Computed values

[r2SCAN] heavily doped InGaZnO4 (R3m) in which 3.1×10²¹ iodine atoms per cm³ replace 6.25% of the oxygen atoms, crystal with Ga and Zn in separate layers, periodic array of neutral dopants, site beside 1 Ga and 3 Zn, at the undoped r2SCAN lattice, site symmetry 3m (remark: not checked against measurements; the structure may be peculiar to so small a cell): average I nearest-neighbor distance = 2.474 Å, shortest distance from I to an atom in its first coordination shell = 2.453 Å, maximum nearest-neighbour distance of I = 2.535 Å, I off-center displacement = 0.32 Å, ⟨d_NN⟩ of the replaced atom in the pure host = 1.988 Å